r²SCAN+rVV10 predicts that HgGeTe [Pnma] has a bulk modulus of 41 GPa. r2SCAN gives trirutile-type NiTa2O6 a bulk modulus of 210 GPa. r²SCAN+rVV10 gives BaZr(BO3)2 [R-3] a bulk modulus of 102 GPa. r2SCAN gives La6OsO12 [R-3] a bulk modulus of 129 GPa. r²SCAN+U predicts that VSb4O12 [P1] has a bulk modulus of 123 GPa. r2SCAN gives PN2H [P212121] a bulk modulus of 67 GPa. r2SCAN predicts that KBa4B3N6 [Im-3m] has a bulk modulus of 67 GPa. r²SCAN+rVV10 gives Ge3TeSe2 [P-3m1] a bulk modulus of 31 GPa.